Simulation summary

r²SCAN gives In₂GaAlSb₄ in Amm2 (remark: doubtful: the gap is so narrow that the bands may be inverted) a hole mass (harmonic mean over directions) of 0.057 m_e.

GGA-PBEsol predicts that InHgF₃ in Pm-3m (remark: doubtful) has a hole mass (harmonic mean over directions) of 0.793 m_e.

GGA-PBEsol predicts that Li₂MgGeSeS₃ in P1 (remark: doubtful) has a hole mass (harmonic mean over directions) of 0.703 m_e.

GGA-PBEsol gives Li6PO5I in F-43m (remark: doubtful) a hole mass (harmonic mean over directions) of 3.081 m_e.

GGA-PBEsol gives AlNbO₄ in P2/c (remark: doubtful) a hole mass (harmonic mean over directions) of 2.067 m_e.

GGA-PBEsol gives ZnSiO₃ in C2/m (remark: doubtful) a hole mass (harmonic mean over directions) of 1.183 m_e.

r2SCAN+D3(BJ) gives AlGa₂AsO₇ in Cm a hole mass (harmonic mean over directions) of 4.320 m_e.

SG4 predicts that YScV2O8 in I-4m2 has a hole mass (harmonic mean over directions) of 4.241 m_e, a shear modulus (Hill average) of 51.55 GPa, a Young's modulus (Hill average) of 138.1 GPa, a highest zone-centre vibration of the computed cell of 922.0 cm⁻¹, an energy of mixing from YVO4 and ScVO4 in the I41/amd structure of 14.42 meV/atom and a Poisson's ratio (Hill average) of 0.340.

r²SCAN gives Ba2La2Ag2SeS5 in Cm (remark: doubtful) a hole mass (harmonic mean over directions) of 0.647 m_e.

LDA gives Li₂CaOSe in P4/mmm a hole mass (harmonic mean over directions) of 0.632 m_e.

r²SCAN predicts that ScPb₂TaO₆ in Amm2 has a hole mass (harmonic mean over directions) of 0.616 m_e.

GGA-PBEsol predicts that Mg4SbAs7 in P1 (remark: doubtful) has a hole mass (harmonic mean over directions) of 0.562 m_e.

AK13 predicts that Ga₂Al₂As₃Sb in Fmm2 has a hole mass (harmonic mean over directions) of 0.233 m_e.

BEEF-vdW gives Sc₂InAlN₄ in C2/m a hole mass (harmonic mean over directions) of 0.666 m_e, a shear modulus (Hill average) of 116.4 GPa, a Young's modulus (Hill average) of 289.6 GPa, a Poisson's ratio (Hill average) of 0.244 and a longitudinal speed of sound in a polycrystal of 8.030 km/s.

rVV10 predicts that CrAlS₃ in Cmc2₁ (remark: doubtful) has a hole mass (harmonic mean over directions) of 1.764 m_e.

r²SCAN predicts that Ca₄ZnHg₃As₄ in P1 has a hole mass (harmonic mean over directions) of 0.426 m_e, a highest zone-centre vibration of the computed cell of 213.9 cm⁻¹ and an energy of mixing from CaZnAs and CaHgAs in the C2/m structure of -10.26 meV/atom.